hybrid DFT (HSE06) predicts that orthorhombic MgGeN2 (Pna2_1) has a volume of 11.7 Å³/atom.